Simulation summary

Compound	Case	Functional	Remark	Gibbs energy of activation at 25 °C taken as the largest increase from the reactants or any preceding minimum [kJ mol⁻¹]	Base-10 logarithm of the per-bond Eyring rate in s⁻¹ at 25 °C and an etchant concentration of 1 mol L⁻¹
the aqueous cleavage of the Si-O bond of Si(OH)3-OSiH3 (a cluster model of SiO2) by HF	3 further explicit waters, etchant at 1 mol/L, associative path	r2SCAN-D4/SMD//B3LYP-D4	this method missed its lab check	49.1	4.2
the aqueous cleavage of the Si-Ge bond of SiH(GeH3)2-GeH3 (a cluster model of SiGe) by F⁻	3 further explicit waters, etchant at 1 mol/L, associative path	r2SCAN-D4/SMD//B3LYP-D4	this method missed its lab check; ωB97M-V's barriers for Ge and SiGe are far above those from measured etch rates	89.1	-2.8